Simulation summary

Compound & Case & Method & Remark & Harmonic vibrational frequency (intensity-weighted average) [cm⁻¹] \\
\hline
α-cristobalite SiO2(101) with 4.9 single silanols per nm² & band of the rock of CH3 bonded to C (the highest in wavenumber of 5 such; 3 modes per cell) at the reacting site after the step O-H* + Hf(OiPr)4 → O-Hf(OiPr)3* + iPrOH, 1.6 nm² cell & rev-vdW-DF2 & such values missed their lab check in r2SCAN+rVV10; the product may have lower forms & 1150 \\